First-principles data

| compound | system | functional | remark | mean length of the stretching bonds [Å] |
|---|---|---|---|---|
| amorphous SiO2 slab bearing 4.1 OH per square nanometer of surface | band of the Hf-N stretch of N bonded to two C and Hf (the highest in wavenumber of 3 such; one mode per cell) at the reacting site after the step O-H* + Hf(NEtMe)4 → O-Hf(NEtMe)3* + HNEtMe, 1.5 nm² cell | rev-vdW-DF2 | one small patch, and a learned potential made the glass; the product may have lower forms | 2.010 |